First-principles data

[ωB97M-V/SMD//B3LYP-D4] Si(SiH3)3-SiH3 silicon model cluster with its Si-Si bond oxidized by H2O2 + F⁻ in aqueous solution, 3 further explicit waters, etchant at 1 mol/L, its parts already together, multistep oxidation (remark: this method missed its lab check): ΔG_RC relative to isolated reactants (T = 25 °C) = 22.7 kJ/mol, free-energy change at 25 °C from the separated reactants to the intermediate with the bond broken and the site left vacant = 32.5 kJ/mol, Gibbs energy of the second transition state relative to the separated reactants (2 Si-O bonds form, O-O breaks and H transfer, 25 °C) = 86.8 kJ/mol, relative Gibbs energy of the post-reaction complex (25 °C, separated reactants as zero) = -455.1 kJ/mol
[LC-ωPBE-D3(BJ)/SMD//B3LYP-D4] breaking in water of the titanium–oxygen bond of Ti(OH)3-OTi(OH)3, a cluster mimicking TiO2, by NH2OH binding through its own oxygen, 3 further explicit waters, etchant at 1 mol/L, a path on which the metal first binds the new group (remark: this method missed its lab check; includes the metal's uptake of water; the metal may hold too few waters; forms with a further bridge, which can be much lower, were left out): ΔG_RC relative to isolated reactants (T = 25 °C) = 2.8 kJ/mol, ΔG at 25 °C from the separated reactants to the first transition state (Ti–O bond formation with hydrogen transfer) = 10.3 kJ/mol, ΔG of the intermediate vs. separated reactants (bond intact, new ligand other than H2O on the metal, 25 °C) = -6.6 kJ/mol, Gibbs free energy of TS2 (Ti–O bond cleavage) relative to the separated reactants at 25 °C = 25.6 kJ/mol, relative Gibbs energy of the post-reaction complex (25 °C, separated reactants as zero) = 12.8 kJ/mol
[DLPNO-CCSD(T)/CBS//B3LYP-D4 plus ωB97M-V/SMD solvation] aqueous Al(OH)2(H2O)-NHAl(OH)2(H2O) + HCl reaction (Al–N cleavage, AlN cluster model), 3 further explicit waters, etchant at 1 mol/L, its parts already together, direct path with no adduct (remark: this method missed its lab check; includes the metal's uptake of water; the metal may hold too few waters; forms with a further bridge, which can be much lower, were left out): ΔG_RC relative to isolated reactants (T = 25 °C) = -48.0 kJ/mol, transition-state free energy relative to infinitely separated reactants at 25 °C (Al–Cl bond forms as Al–N bond breaks) = 14.0 kJ/mol, relative Gibbs energy of the post-reaction complex (25 °C, separated reactants as zero) = -84.2 kJ/mol
[LC-ωPBE-D3(BJ)/SMD//B3LYP-D4] aqueous cleavage of the Sn-O bond of Sn(CH3)(OH)2-OSn(OH)2CH3 (a cluster model of a tin-oxo resist) by HF2⁻ with NH4⁺, 3 further explicit waters, etchant at 1 mol/L, its parts already together, a path on which the metal first binds the new group (remark: this method missed its lab check; includes the metal's uptake of water; the metal may hold too few waters; forms with a further bridge, which can be much lower, were left out): ΔG_RC relative to isolated reactants (T = 25 °C) = -21.2 kJ/mol, Gibbs free energy change at 25 °C from the separated reactants to transition state 1 (Sn-F bond-forming step) = -0.5 kJ/mol, G_rel(TS2) at 25 °C (Sn–F bond making, isolated reactants = 0) = -16.7 kJ/mol, relative free energy of the bond-intact second intermediate bearing a new non-aqua ligand on the metal (25 °C, sum of isolated reactants set to zero) = -56.2 kJ/mol, relative free energy of TS3 (2 H transfers, 25 °C, isolated reactants = 0) = -32.0 kJ/mol
[r²SCAN-D4/SMD//B3LYP-D4] hydrolysis of the Si–N bond in the silicon nitride cluster model SiF3-N(SiH3)2 by water in aqueous solution, 6 further explicit waters, in pure water, associative path (remark: this method missed its lab check): ΔG_RC relative to isolated reactants (T = 25 °C) = 24.3 kJ/mol, relative Gibbs energy of intermediate 1 (adduct, 25 °C, separated reactants = 0) = -8.2 kJ/mol, Gibbs free energy of the second transition state (H transfer) relative to the separated reactants at 25 °C = -5.8 kJ/mol, ΔG of the second intermediate vs. separated reactants (adduct, 25 °C) = -8.8 kJ/mol, Gibbs free energy change at 25 °C from the isolated reactants to the third transition state (transfer of hydrogen) = 9.8 kJ/mol, Gibbs energy of the third reaction intermediate (adduct) minus the summed Gibbs energies of the individual reactants at 25 °C = 3.0 kJ/mol
[ωB97M-V/C-PCM//B3LYP-D4] Si–Si bond cleavage in Si(SiH3)2F-SiH3 (a cluster model of silicon) via acid hydrolysis with aqueous H3O⁺, 3 further explicit waters, etchant at 1 mol/L, associative path (remark: this method missed its lab check; probably too high, as the hydronium must stay beside the bond): ΔG_RC relative to isolated reactants (T = 25 °C) = 44.7 kJ/mol, Gibbs free energy of TS2 (Si–Si cleavage with 2 H transfers) relative to the separated reactants at 25 °C = 198.3 kJ/mol, relative Gibbs energy of the post-reaction complex (25 °C, separated reactants as zero) = -36.9 kJ/mol
[PBE0-D3(BJ)/SMD//B3LYP-D4] acetic-acid-assisted wet-etch step in which water cleaves the Si-O bond of SiF3-OSiH3, a cluster representing SiO2, 3 further explicit waters, etchant at 1 mol/L, associative path (remark: this method missed its lab check): ΔG_RC relative to isolated reactants (T = 25 °C) = 27.4 kJ/mol, relative Gibbs energy of intermediate 1 (adduct, 25 °C, separated reactants = 0) = 13.9 kJ/mol, G_rel(TS2) at 25 °C (Si–O bond making, isolated reactants = 0) = 32.9 kJ/mol, ΔG of the second intermediate vs. separated reactants (adduct, 25 °C) = 13.0 kJ/mol, relative free energy of TS3 (2 H transfers, 25 °C, isolated reactants = 0) = 24.7 kJ/mol, Gibbs energy of the third reaction intermediate (adduct) minus the summed Gibbs energies of the individual reactants at 25 °C = 25.7 kJ/mol
[r²SCAN-D4/SMD//B3LYP-D4] Si-O bond breaking by HF(aq) plus H3O⁺(aq) in SiGe modeled as a SiH2(GeH3)-OH cluster, 3 further explicit waters, etchant at 1 mol/L, its parts already together, associative path (remark: this method missed its lab check): ΔG_RC relative to isolated reactants (T = 25 °C) = 25.6 kJ/mol, first transition-state Gibbs energy referenced to infinitely separated reactants (silicon–fluorine bond formation and 3 hydrogen transfers, 25 °C) = 45.8 kJ/mol, G(adduct intermediate) − G(separated reactants) at 25 °C = 13.7 kJ/mol, relative Gibbs energy of the post-reaction complex (25 °C, separated reactants as zero) = 6.0 kJ/mol
[r²SCAN-D4/SMD//B3LYP-D4] hydrolysis of the Si–N bond in the silicon nitride cluster model SiF3-NHSi(OH)3 by water in aqueous solution, 3 further explicit waters, in pure water, associative path (remark: this method missed its lab check): ΔG_RC relative to isolated reactants (T = 25 °C) = -0.3 kJ/mol, Gibbs free energy change at 25 °C from the separated reactants to transition state 1 (Si-O bond-forming step) = 15.9 kJ/mol, relative Gibbs energy of intermediate 1 (adduct, 25 °C, separated reactants = 0) = -4.5 kJ/mol, ΔG of the second intermediate vs. separated reactants (adduct, 25 °C) = -0.2 kJ/mol, Gibbs free energy change at 25 °C from the isolated reactants to the third transition state (transfer of hydrogen) = 2.6 kJ/mol, Gibbs energy of the third reaction intermediate (adduct) minus the summed Gibbs energies of the individual reactants at 25 °C = -26.4 kJ/mol
[ωB97M-V/SMD//B3LYP-D4] the aqueous cleavage of the Si-O bond of SiF3-OTi(OH)3 (a cluster model of a silicate of Ti) by water, 3 further explicit waters, in pure water, associative path (remark: this method missed its lab check; includes the metal's uptake of water; the metal may hold too few waters; forms with a further bridge, which can be much lower, were left out): ΔG_RC relative to isolated reactants (T = 25 °C) = -5.1 kJ/mol, ΔG at 25 °C from the separated reactants to the first transition state (Si–O bond formation with hydrogen transfer) = 26.4 kJ/mol, relative Gibbs energy of intermediate 1 (adduct, 25 °C, separated reactants = 0) = -12.9 kJ/mol, Gibbs free energy of the second transition state (H transfer) relative to the separated reactants at 25 °C = 34.2 kJ/mol, ΔG of the second intermediate vs. separated reactants (adduct, 25 °C) = 14.0 kJ/mol, relative Gibbs energy of the post-reaction complex (25 °C, separated reactants as zero) = -5.4 kJ/mol
[r²SCAN-D4/SMD//B3LYP-D4] splitting of ScF2(H2O)-OSc(OH)2(H2O) (Sc2O3 model cluster) at the Sc–O bond by H2O2 (its O–O bond remaining unbroken) under aqueous conditions, 3 further explicit waters, etchant at 1 mol/L, a path on which the metal first binds the new group (remark: this method missed its lab check; includes the metal's uptake of water; the metal may hold too few waters; forms with a further bridge, which can be much lower, were left out): ΔG_RC relative to isolated reactants (T = 25 °C) = -81.9 kJ/mol, Gibbs free energy change at 25 °C from the separated reactants to transition state 1 (Sc-O bond-forming step) = -62.0 kJ/mol, ΔG of the first intermediate (bond unbroken, new non-aqua ligand on the metal) vs. separated reactants at 25 °C = -87.8 kJ/mol, relative free energy of the bond-intact second intermediate bearing a new non-aqua ligand on the metal (25 °C, sum of isolated reactants set to zero) = -101.7 kJ/mol, G_rel of intermediate 3 (bond intact, new non-H2O ligand on metal, zero at separated reactants, 25 °C) = -102.7 kJ/mol, ΔG(TS4) vs. separated reactants (Sc–O cleavage, 25 °C) = -65.3 kJ/mol
[ωB97M-V/C-PCM//B3LYP-D4] aqueous-phase H2O2 oxidation of the Si(OH)3-SiH(SiH3)2 cluster model of Si at its Si-Si bond, 3 further explicit waters, etchant at 1 mol/L, multistep oxidation (remark: this method missed its lab check): ΔG_RC relative to isolated reactants (T = 25 °C) = 15.5 kJ/mol, relative Gibbs energy of intermediate 1 (adduct, 25 °C, separated reactants = 0) = 77.2 kJ/mol, Gibbs free energy of the second transition state (H transfer) relative to the separated reactants at 25 °C = 80.5 kJ/mol, ΔG of the second intermediate vs. separated reactants (adduct, 25 °C) = 51.8 kJ/mol, Gibbs energy of the third transition state relative to the separated reactants (Si-O forms, Si-Si breaks, O-O breaks and 2 H transfers, 25 °C) = 101.1 kJ/mol, relative Gibbs energy of the post-reaction complex (25 °C, separated reactants as zero) = -513.7 kJ/mol